First-principles data

compound; system; functional; remark; energy of molecular adsorption, with negative values meaning bound [eV]
amorphous Al2O3 with 7.2 OH per 100 Å² of surface; trimethylgallium adsorbed, slab cell with a surface area of 1.11 nm²; rev-vdW-DF2//r2SCAN+rVV10; "not checked against measurements; includes a surface proton's move; one patch of a glass that a learned potential made; the slab has a lower form"; -1.08
amorphous SiO2 with 4.1 OH per 100 Å² of surface; "tris(acetylacetonato)ruthenium adsorbed on a full inhibitor layer of (dimethylamino)trimethylsilane (bound by SiMe3(NMe2) + H* → SiC3H9* + C2H7N; 2.8 per nm²), slab cell with a surface area of 1.45 nm²"; rev-vdW-DF2//r2SCAN+rVV10; "not checked against measurements; crowded by its periodic images; one patch of a glass that a learned potential made; the slab has a lower form"; -0.79